Computed values

Si, Cl_Si, charge 0, spin 1/2, about C1 symmetry, nucleus: Si with 3 Si at 2.31 to 2.32 Å, with the most spin
functional: HSE
remark: may be spin-contaminated; the isotropic part lacks core polarization
²⁹Si Fermi contact term: -221 MHz
silicon-29 dipolar hyperfine coupling constant (A∥ − A_iso)/2: -57.4 MHz

AbC AcB-stacked antiparallel bilayer ZnBr2 of CdI2 type, sites labeled bottom to top, uppercase for anions and lowercase for cations
functional: optB86b-vdW
remark: not checked against measurements; sensitive to the choice of valence shells
distance from the top atomic plane of the lower layer to the bottom atomic plane of the upper layer: 3.249 Å

AlN in P6_3mc, no. 186, Mg_i at a pure-edge threading dislocation with b = 1/3⟨11-20⟩, Burgers vector 1/3⟨11-20⟩, line along [0001], glide plane (1-100), core structure: 4 ring, one defect per 10.0 Å of line
functional: dielectric-dependent r2SCAN hybrid on r2SCAN geometries
remark: the same calculation in r2SCAN missed its lab check in Si; the clean core has a lower form, which was corrected for; the core shifts or is rebuilt, so it depends on the defects' spacing
binding energy to the dislocation (positive = attractive) for a mid-gap Fermi level, charge state 0 at the core and +2 in the bulk: 4.81 eV

TaC in Fm-3m, no. 225, bound P–vacancy pair, with the vacancy on the C site,, P at a site neighboring 6 Ta
functional: RPBE on rescaled r2SCAN geometries
remark: not checked against measurements; the small cell strains the interstitial, raising its energy
ZPE-uncorrected E_bind(P_i–vacancy) with attraction taken as positive: 5.12 eV
trapping energy of interstitial phosphorus at the vacancy (positive if trapping is favourable, including r2SCAN zero-point energy): 5.12 eV

4H-SiC in P63mc, vanadium (V, which isn't a vacancy) on Si's site next to interstitial F, 4H polytype, charge -2, spin 1, on the hexagonal site of Si, about Cs symmetry, nucleus: Si with 1 F at 1.86 Å and 4 C at 1.88 to 1.95 Å, 3.08 Å from the atom with the most spin, mean of 2 alike
functional: DD-PBE0 on HSE06 geometries
net spin within the atom's Voronoi cell: 0.011 electrons

Al2SbAs in P-4m2, Hf on Al's site, an ordered alloy
functional: DD-RSH-CAM
nearest-neighbour Hf–As distance, charge state +1: 2.61 Å
off-center displacement of Hf (charge state +1): 0.13 Å
nearest-neighbour Hf–As distance, charge state 0: 2.61 Å
off-center displacement of Hf (charge state 0): 0.32 Å

amorphous-phase GeSe, reaction Ge-Ge + HF → Ge-F + H-Ge of one molecule with one Ge-Ge bond, at a 2.55 Å bond chosen as representative, where the Ge under attack is bound to 2 Se and 2 Ge and the departing Ge to 3 Se and 1 Ge, the latter's back bonds at 105°, 115° and 132° to the bond
functional: r2SCAN on r2SCAN+rVV10 geometries
remark: barely checked against measurements; a learned potential made the glass; probably about 0.2 eV too low, to judge by coupled cluster on molecules
energy of the transition state with respect to the separated reactants (free molecule and glass): 1.40 eV
barrier to reaction from the molecule's energetically most favourable state beside the bond: 1.00 eV

gaseous Zn2(C6H14O2PSe2)4 (C6H14O2PSe2 has SMILES CC(C)OP(=[Se])([Se-])OC(C)C), from the crystal with space group C2/c, Z = 2 per primitive cell
functional: rev-vdW-DF2
molecular dipole moment: 2.96 D
mean bond length ⟨d(Zn–Se)⟩: 2.485 Å